Calculated properties

With GGA-PBEsol, we obtain for a neutral vacant Zr site (Va_Zr) in HfZrCu₂Sn₄ (P4mm) (32-atom supercell, referenced to the pure elements) a ΔEf of 2.49 eV.
Calculations on a (010) slab of HCdOF (Pmn2₁) (11.0 Å thick film) with HSE12s yield an ionization potential (IP) of 8.29 eV.
With LDA, we obtain for an isolated sheet of GaGeSe (R3̄m) (1 ML) an EA of 4.34 eV.
With WC, we obtain for a Nb dopant on a La site (Nb_La) in orthorhombic LaGaO₃ (1 out of 8) a total magnetic moment per cell of 2 μ_B and a largest on-site spin moment of 1.357 μ_B.
With GGA-PBEsol, we obtain for BaPtAuBiSb (P2₁/m) an electronic DOS in a window of about ±0.2 eV centered on the Fermi energy of 0.346 states/eV per atom.
Calculations on an isolated sheet of Zr₃TaS₈ (R3̄m) (3 ML) with HSE12 yield an electron work function of 5.23 eV.
With HSE06, we obtain for a neutral vacant Si site (Va_Si) in CoTi₂Si₂ (P4/mbm) (supercell size: 30 atoms) an electronic DOS in a window of about ±0.4 eV centered on the Fermi energy of 0.343 states/eV per atom.
Calculations on a P dopant on an O site (P_O) in LaGaOS₂ (Pbcm) (1 out of 8) with r²SCAN+D3(BJ) yield a total magnetic moment per cell of 1 μ_B and a largest on-site spin moment of 0.329 μ_B.
Calculations on a (112̄0) slab of Na₅HCl₄ (R3̄m) (5.8 Å thick film) with GGA-PBEsol yield a surface energy σ of 0.36 J m⁻².
With r²SCAN, we obtain for a neutral Ge vacancy (site 6 of 8) in TaNb2MoGe8 (Pm) (24-atom cell) a mean outward NN displacement Δr around the defect of -0.027 angstrom and a largest displacement of a host atom of 0.149 angstrom.
Calculations on Al5P4Sb (Imm2) with r²SCAN yield an incompressibility of 82 GPa.
With GGA-PBEsol, we obtain for Pt₄NiCu₅ (C2/m) a formation energy from the elements of -0.10 eV atom⁻¹.
With r²SCAN, we obtain for CuCr₂Se₄ (Fd3̄m) (remark: doubtful: it includes the strain energy of another functional's geometry) a formation energy from the elements of -0.70 eV atom⁻¹.
Calculations on a Cd dopant on a Ca site (Cd_Ca) in BaCaFe₂O₆ (P4/mmm) (1 out of 4) with GGA-PBEsol yield an electronic DOS in a window of about ±0.4 eV centered on the Fermi energy of 0.255 states/eV per atom, a spin polarisation in the vicinity of the Fermi level of -33.72 %, a total magnetic moment per cell of 27.33 μ_B and a largest on-site spin moment of 2.658 μ_B.
With MVS, we obtain for Bi incorporated on the Al sublattice in Al2Ru (I4/mmm) (substitution level 1/18) (remark: doubtful) a total magnetic moment per cell of 2 μ_B and a largest on-site spin moment of 0.304 μ_B.
With MACE-MPA-0 (machine-learned potential), we obtain for Ir₂Co₅ (R3̄m) an incompressibility of 245 GPa.
Calculations on In substituting for Ag (next to 8 Ag and 4 Au) in Au2Ag3 (I4/mmm) (1 in 15) with r²SCAN yield an electronic DOS in a window of about ±0.4 eV centered on the Fermi energy of 0.251 states/eV per atom.
With r²SCAN+rVV10, we obtain for a Ti dopant on a Ga site (Ti_Ga) in ZnGaNO (Pca2₁) (1 out of 8) (remark: doubtful) a substitution energy of -1.22 eV.
Calculations on the (101) surface of CaAgF4 (I41/a) (9.9 Å film) with HSE06 (remark: doubtful: the cells may differ in a second way, such as a distortion that only some of them made, so their differences needn't come from the stated change) yield a computed bandgap energy of 0.00 eV.
Calculations on a (101̄0) slab of Hf₂Mn₃Ga (P6₃/mmc) (4.2 Å thick film) with GGA-PBEsol yield a surface energy σ of 2.68 J m⁻².
With r²SCAN+D3(BJ)-ATM, we obtain for a Sn dopant on a Ta site (Sn_Ta) in KNaTa₂O₆ (Amm2) (1 out of 6) (remark: doubtful) a total magnetic moment per cell of 0.405 μ_B and a largest on-site spin moment of 0.038 μ_B.
With r²SCAN, we obtain for a Sr dopant on a Ca site (Sr_Ca) in CaAg₂Se₂ (P3̄m1) (1 out of 6) a substitution energy of -0.13 eV.
Calculations on Au₆Ag₁₅Zn₁₀Ni₂ (P1) (two widely spaced dopants) with r²SCAN yield an electronic DOS in a window of about ±0.4 eV centered on the Fermi energy of 0.328 states/eV per atom.
With GGA-PBEsol, we obtain for Au₂In₂Bi (Cmc2₁) an incompressibility of 69 GPa.
With HSE06, we obtain for a film, in (001) orientation, of TaPt₂ (thickness of about 10 Å, with substitution of the outermost Pt by Pd) a computed bandgap energy of 0.00 eV.
Calculations on a neutral vacant Pd site (Va_Pd) (next to 3 Au, 4 Pd and 5 Pt) in Pt₃Pd₄Au (C2/m) (supercell size: 32 atoms) with r²SCAN yield an electronic DOS in a window of about ±0.4 eV centered on the Fermi energy of 1.396 states/eV per atom.
With HLE17, we obtain for a (100) slab of Ti₂Zn₅Si (Pbam) (13.7 Å thick film) an electron work function of 3.80 eV.
Calculations on the (100) surface of CuIn2AsS2 (I-4m2) (10.2 Å film) with HSE06 yield a computed bandgap energy of 0.23 eV.
Calculations on a neutral Ru-on-Co antisite (Ru_Co) in VRuCoSi₃ (R3m) (supercell size: 24 atoms) with HSE06 yield an electronic DOS in a window of about ±0.4 eV centered on the Fermi energy of 0.420 states/eV per atom.
With GGA-PBEsol, we obtain for a Se dopant on a P site (Se_P) in Al₃N₂P (I4̄m2) (1 out of 9) a substitution energy of 0.08 eV.
With r²SCAN, we obtain for a neutral Ga vacancy (site 1 of 3) in Ba2PdAu3Ga4 (P-4m2) (30-atom cell) an electronic DOS in a window of about ±0.4 eV centered on the Fermi energy of 0.530 states/eV per atom.
Calculations on InAlSe2 (I4/mcm) with SG4 yield an electronic DOS in a window of about ±0.2 eV centered on the Fermi energy of 0.083 states/eV per atom, an isotropic shear modulus μ (Hill approximation) of 24.58 GPa, an E_VRH of 60.11 GPa, a second-order elastic constant C11 of 65.54 GPa, a second-order elastic constant C12 of 24.20 GPa and a second-order elastic constant C13 of 12.83 GPa.